Si2 Sn3 (space group Imm2) was studied in PET-OMAD-S (machine-learned potential), where its volume equals 27.9 Å³ per atom.
NiCu (space group C2/m) was studied in PBEsol, where its volume equals 10.8 Å³ per atom.
orthorhombic barium metasilicate was studied in PBEsol, where its volume equals 15.9 Å³ per atom.
Within HSE06, Hf1 Li2 Pb2 Rh2 Ti1 (space group P-4m2) is found to have a volume of 16.3 Å³ per atom.